First-principles data

- m-HfO2, Pb_{Hf}, charge +1, spin 1/2, about C1 symmetry, nucleus: Hf with 7 O at 2.04 to 2.22 Å, 2.17 Å from the atom with the most spin: HSE06 (remark: the isotropic part lacks core polarization) principal component of A(¹⁷⁷Hf) with the smallest absolute value -15.0 MHz, intermediate-magnitude principal value of the ¹⁷⁷Hf hyperfine tensor -15.8 MHz, largest-magnitude principal value of the ¹⁷⁷Hf hyperfine tensor -17.5 MHz
- Pca2₁ ZrO2 with 6.25% La on cation sites, compensated by vacancies on 1.56% of O sites, (001) film at +3% biaxial strain, one quasi-random Zr30La2O63 cell, lowest unconstrained path found for polarization reversal in 32 formula units: r2SCAN+rVV10 volume per cation site (TS) 36.21 Å^3, calculated bandgap (at the transition state) 3.85 eV
- Nb(N(CH3)2)5 + Si2H6 → NbH(N(CH3)2)4 + CH3N(CH3)SiH2SiH3 (gas phase): PBE0-D3(BJ)//ωB97X-D3(BJ) (remark: not checked against measurements) ΔH_rxn at 298 K 15.9 kJ/mol
- gas-phase ligand exchange TaH3Cp2 + SiH3N(CH3)2 → TaH2(N(CH3)2)Cp2 + SiH4: transition-state theory with Eckart tunneling on ωB97M-V//ωB97X-D3(BJ) (remark: not checked against measurements) log₁₀ of the second-order rate constant (cm³ molecule⁻¹ s⁻¹) in the infinite-pressure limit at 100 °C -35.7, log₁₀ of the second-order rate constant (cm³ molecule⁻¹ s⁻¹) in the infinite-pressure limit at 200 °C -31.7, log₁₀ of the second-order rate constant (cm³ molecule⁻¹ s⁻¹) in the infinite-pressure limit at 300 °C -29.0, log₁₀ of the second-order rate constant (cm³ molecule⁻¹ s⁻¹) in the infinite-pressure limit at 400 °C -27.1
- bare Al(111) surface, Cl atom (bonded to Si; one of 4 alike) of intact adsorbed Si2Cl6, coverage 0.91 per nm²: PBEsol ΔSCF on r2SCAN+rVV10 geometries (remark: its lab check passed, but had no case like this; partly dissociated, with a bond stretched by over 18%; at best metastable, as a reacted form is lower; a charge-transfer final state, so the main line may lie higher) Cl 2p3/2 binding energy (referenced to the Fermi level, calibrated to one measured line) 199.89 eV
- Si(110) with one H on each top Si atom, etch step OH(g) → OH (on the site's own Si and its neighbour Si), with the surface's Si-Si parted (the first reaction of OH• near the Si-Si back bond of (*Si)(*SiH)2Si(OH)), 1.25 nm² cell: HSE06-D3(BJ)//r2SCAN+rVV10 with a CCSD(T) cluster correction (remark: this method missed its lab check on barriers; a barrierless path may exist; a lower path may exist; another bond may react more easily; semilocal DFT tends to lower or remove radicals' barriers) activation energy from the initial state 0.17 eV, saddle-point energy relative to the separated reactants -1.72 eV, reverse barrier 0.18 eV
- monoclinic ZrO2 in P21/c, Ba on Zr's site, net spin 1 μB at charge -1 and 0 μB at charge -2: r²SCAN (remark: one charge is never the lowest (negative U); the host also self-traps holes; such barriers missed their lab check, and real ones can be far lower) classical hole trapping barrier from configuration-coordinate potential energy curves, defect charge -2 before capture 0.00 eV, Marcus hole-capture barrier, q = -2 0.02 eV
- a shorted capacitor of wurtzite Al0.67Sc0.33N (0001) between Ru(0001) electrodes, 8 cation planes thick, ordered alloy with zigzag chains of the rarer cation, hcp Ru strained to fit the film, abrupt single-domain model, with 1/3 N removed for each outermost cation at its top interface, polarized away from the top interface, planes counted from the interface that the polarization points away from: r2SCAN+rVV10 (remark: not checked against measurements) local cation–anion polar displacement normal to the interface at cation plane 8 0.56 angstrom